Calculated properties

crystal  system  theory  remark  ΔE vs. Pca2_1 [meV per formula unit]
antipolar Pbca-Hf0.5Zr0.5O2 with 12.5% of the host cations replaced by yttrium and 3.12% of the oxygen sites left vacant to compensate  fully relaxed, single Hf14Zr14Y4O62 SQS  GGA-PBEsol  not checked against measurements  -0.6